β-Si3N4 in P63/m, C on N's site next to Si on N's site, charge +1, spin 1/2, on the N site with 3 Si at a mean 1.73 Å and the N site with 3 Si at a mean 1.73 Å, about C1 symmetry, nucleus: Si with 3 N at 1.70 to 1.72 Å and 1 Si at 2.21 Å, 2.21 Å from the atom with the most spin by DD-PBE0 on HSE06 geometries (remark: this charge is never the stable one) => Voronoi spin population of the atom 0.036 electrons